First-principles data

| crystal | symmetry | system | method | remark | result |
|---|---|---|---|---|---|
| ZnCu2Br4 | P-42m, No. 111 | 3 GPa | PET-OMAD-S (machine-learned potential) | without LO-TO splitting | maximum zone-center phonon frequency (no LO-TO splitting) 226 cm^-1 |
| TaZr2SiC4 | P3m1, No. 156 | +3% biaxial (11-20) strain at constant perpendicular cell length | HSE | - | calculated Eg 0.00 eV |